DFT results

aurivilliusite (Hg2OI)
functional: r2SCAN meta-GGA
magnetic moment per atom: 0.0 μ_B/atom